Simulation summary

At the DFT (r2SCAN) level, CuAuSn (P63/mmc) shows a density ρ of 11.39 g cm⁻³, an E_compound − E_competing phases of 266 meV/atom, a cohesion energy of 3.35 eV/atom and a density of states at the Fermi energy of 0.37 per eV per atom.

According to DFT (r2SCAN), beta-LiAl (Fd-3m) has a density ρ of 1.77 g cm⁻³, an E_compound − E_competing phases of -16 meV/atom, a cohesion energy of 2.78 eV/atom and a density of states at the Fermi energy of 0.16 per eV per atom. As measured, it has a density of 1.725 g/cm³ (δ, cubic).

At the r²SCAN+rVV10 level, CrVO4-type InPO4 shows a density ρ of 4.85 g cm⁻³, an E_compound − E_competing phases of -70 meV/atom and a cohesion energy of 5.21 eV/atom. Experimentally, it has a density of 4.9 g/cm³.

According to r²SCAN+rVV10, Ba3Zn2In3 (Cmcm) has a density ρ of 5.78 g cm⁻³, an E_compound − E_competing phases of 53 meV/atom, a cohesion energy of 2.70 eV/atom and a density of states at the Fermi energy of 0.54 per eV per atom.